Computed values

| Formula | Symmetry | System | experiment | Theory | Remark | Result |
|---|---|---|---|---|---|---|
| NbVRh4Sn2 | Cmmm | - | - | rSCAN | not the ground state | density of states within about 0.4 eV of the Fermi level 0.490 states/eV per atom; spin polarisation near the Fermi level 23.47 %; largest spin moment on one atom 1.890 μB |
| YCuSe₂ | #12 | - | - | HSE06 | - | theoretical band gap 1.99 eV |
| Au₂GaSb | #160 | - | - | PBEsol | - | lowest optical phonon at the zone centre (negative if imaginary) 63.71 cm⁻¹; resistivity from phonons at 300 K (in the basal plane) 15.19 μΩ cm; resistivity from phonons at 300 K (along c) 17.57 μΩ cm; electron-phonon coupling constant λ 0.682; electrons' mean free path at 300 K 7.050 nm |
| Bi₄Se₃ | #166 | using the Sb₄Se₃ cell parameters | - | r2SCAN+D3(BJ) | without LO-TO splitting | highest zone-center phonon 185 cm-1 |
| ScBiO₃ | #9 | (100) biaxial strain, ε = +3% | - | HSE06 | - | theoretical band gap 3.95 eV |
| BaTiN₂ | #129 | - | - | DD-r2SCANH | - | theoretical smallest direct gap 1.917 eV |
| InAl3N4 | Pmm2 | - | - | LDA | - | theoretical band gap 2.12 eV |
| NbNiCu₂ | #59 | - | - | r2SCAN+rVV10 | doubtful: it includes the strain energy of another functional's geometry | formation energy -0.02 eV/atom |
| Hf₂SnS₃Se₃ | #156 | (0001) biaxial strain, ε = -1.5% | - | BEEF-vdW | doubtful: the gap is so narrow that the bands may be crossed or inverted | theoretical smallest direct gap 0.987 eV |
| Ga5As2Sb3 | R-3m | on the lattice of In5As2Sb3 | - | r²SCAN | doubtful: this method may have relaxed the cell to another structure than the given one; without LO-TO splitting | highest zone-center phonon 195 cm-1 |
| Mg2SnGeAs3P | P1 | - | - | PBEsol | doubtful | static dielectric constant 13.9 |
| rhombohedral BiFeO3 | R3c | -2% biaxial strain in the (0001) plane | unstrained BiFeO3 (R3c): highest zone-centre phonon = 598.84 cm⁻¹ (E mode, highest Raman-active mode) | PBEsol0 | without LO-TO splitting | highest zone-center phonon 721 cm-1 |
| Ag₂YInI₆ | #146 | - | - | PBEsol | - | formation energy -0.86 eV/atom |
| MgIn₂SnO₆ | #164 | - | - | LDA | doubtful: it includes the strain energy of another functional's geometry | formation energy -1.93 eV/atom |
| BeCdZn₂Se₄ | #160 | - | - | MACE-MPA-0 (machine-learned potential) | - | shear modulus (Hill average) 22.42 GPa; Young's modulus (Hill average) 59.40 GPa; elastic constant C11 90.32 GPa; elastic constant C12 41.29 GPa; elastic constant C13 32.86 GPa; elastic constant C33 114.5 GPa |
| Zr₂GaN | #166 | using the Ti₂GaN cell parameters | - | PET-OMat-S (machine-learned potential) | without LO-TO splitting | highest zone-center phonon 668 cm-1 |